Simulation summary

Compound; Symmetry; Case; Method; Remark; Result; experiment
Cd₅Zn₂S₇; P1, #1; substitutional aluminum on the cadmium site (AlCd) (site 5 of 5), 1 in 10; PET-OMat-S (machine-learned potential); -; energy of substitution -0.43 eV; -
Na₄Y₂ScInSe₈; C2/m, #12; -; PET-OMat-S (machine-learned potential); -; "modulus of rigidity (Hill average) 22.61 GPa; E_Hill 56.67 GPa; highest zone-center phonon frequency of the computed cell 233.9 cm-1; mixing energy relative to Na₂YScSe₄ and Na₂YInSe₄ in the P2/m structure 4.400 meV/atom; Poisson's ratio νH in the Hill approximation 0.253; longitudinal sound speed in the polycrystalline material 3.957 km/s"; -
BeCdSe₂(100) surface; Pmn2₁, #31; 7.8 Å film; PBEsol; -; ionization energy 5.97 eV; -
Ca₂PtAu(010) surface; Amm2, #38; 3.9 Å film; PBEsol; -; work function 2.55 eV; -
ordered Mg₀.₇₅Cd₀.₂₅Se; P4̄3m, #215; substitutional antimony on the selenium site (SbSe), 1 in 16; r2SCAN+rVV10; -; "total magnetic moment per cell 1 μB; highest spin moment of any atom 0.312 μB"; -
MgMnAu2; -; (110) film, about 9 Å thick, with Zn for the outermost Mg; HSE03; doubtful; work function 4.44 eV; -
1T'-tungsten(IV) telluride; P2₁/m, #11; sheet, 3 layers; r2SCAN+D3(BJ); -; theoretical electronic band gap 0.00 eV; WTe2 (1T', 6-layer polytype): band gap 0.06 eV (quantum spin Hall monolayer on bilayer graphene/6H-SiC, scanning tunneling spectroscopy)
Zr₄VCN₄(110) surface; I4mm, #107; 6.8 Å film; PBEsol; -; surface energy γ 1.42 J m⁻²; -
YNiGa; Pnma, #62; -; r2SCAN; -; density of electronic states g(E) within roughly 0.4 eV on either side of the Fermi level 0.648 states/eV per atom; -
rutile-type ruthenia(110) surface; -; 12.6 Å film; HSEsol; -; density of electronic states g(E) within roughly 0.2 eV on either side of the Fermi level 0.413 states/eV per atom; -
ordered PbS₀.₅Se₀.₅(001) surface; P4/nmm, #129; 12.3 Å film; r2SCAN; -; surface energy γ 0.18 J m⁻²; -
Au₇Ag₅; C2/m, #12; -; PBEsol; -; volume 16.8 Å^3/atom; -
Ta₅Se₂; I4/mmm, #139; sheet, 1 layer; r2SCAN+D3(BJ); -; "mean nearest-neighbour distance 2.758 Å; geometric thickness (center to center of the outermost atoms) 8.923 Å; lattice constant a 3.354 Å"; -
ordered Mg₀.₂Cd₀.₈Se(010) surface; Cm, #8; 8.6 Å film; vdW-DF3-opt2; -; E_vac − E_CBM 4.50 eV; -
La₆IrRhO₁₄; C2/m, #12; -; PBEsol; doubtful; magnetic moment per atom 0.05 μB per atom; -
Cd₇Se₅Te₂; R3m, #160; substitutional indium on the cadmium site (InCd) (site 7 of 7), 1 in 21; r2SCAN; -; energy of substitution 0.84 eV; -
Ba₄Mg₅La; P4/mmm, #123; -; SevenNet-0 (machine-learned potential); -; "modulus of rigidity (Hill average) 7.73 GPa; E_Hill 20.40 GPa; elastic stiffness coefficient c11 21.67 GPa; elastic stiffness coefficient c12 15.22 GPa; elastic stiffness coefficient c13 17.84 GPa; elastic stiffness coefficient c33 27.17 GPa"; -
BaMg₂PNO₈; P3, #143; -; r2SCAN; doubtful; harmonic mean of the directional hole effective masses 2.849 m_e; -
Ti₂Nb₂In; -; (010) film, about 11 Å thick (on the ordered crystal's own axes), with Al for the outermost In; r2SCAN; doubtful: the cells may be in different spin or electronic states, so their differences needn't come from the stated change; work function 4.14 eV; -
TiFePt₂; -; (100) film, about 8 Å thick ({110} on the underlying tetragonal axes), with Ni for the outermost Fe; r2SCAN; doubtful; magnetic moment per atom 0.30 μB per atom; -
ordered In₀.₅Ga₀.₅S₀.₅Se₀.₅; P3m1, #156; -; PET-OMAD-S+D3(BJ) (machine-learned potential); -; volume 23.3 Å^3/atom; -
Mg2PtAg3; P2/m; -; r2SCAN; -; volume 17.1 Å^3/atom; -
Ti₃MnRh₂; P4/mmm, #123; -; HSE06; -; density of electronic states g(E) within roughly 0.4 eV on either side of the Fermi level 0.485 states/eV per atom; -
Nb₂V₂C₃; C2/m, #12; substitutional chromium on the vanadium site (Cr_{V}), 25% Cr; TASK; -; density of electronic states g(E) within roughly 0.4 eV on either side of the Fermi level 0.453 states/eV per atom; -